Calculated properties

According to r²SCAN, a 2D sheet of SnNbS4 (remark: doubtful: the cell and its end members may not have kept one structure) has a mixing energy relative to isostructural SnS2 and NbS2 sheets of 64.52 meV atom⁻¹.

At the r²SCAN level, a 2D sheet of SnNb3S8 (remark: doubtful: the cell and its end members may not have kept one structure) shows a mixing energy relative to isostructural SnS2 and NbS2 sheets of 66.75 meV atom⁻¹.